We ran DFT (LDA) on wurtzite indium(III) antimonide (uniaxial strain ∥ [0001]: -0.75%) and found that its theoretical band-gap energy is 0.00 eV. In the lab, unstrained InSb (sphalerite, F-43m) shows a band gap of 0.17 eV (300 K, direct).
We ran r²SCAN+D3(BJ)-ATM on Ta₃MoAsP₃ [Amm2] and found that its theoretical band-gap energy is 0.00 eV.